{"compound": "Ga0.4375In0.5625P/AlAs heterostructure, pseudomorphic on GaAs(001)", "method": "HSE06 + SOC", "conduction-band offset (AlAs minus Ga0.4375In0.5625P) [eV]": 0.018, "valence-band offset (Ga0.4375In0.5625P minus AlAs) [eV]": 0.119, "calculated band gap E_g of Ga0.4375In0.5625P [eV]": 1.835, "calculated band gap E_g of AlAs [eV]": 1.971}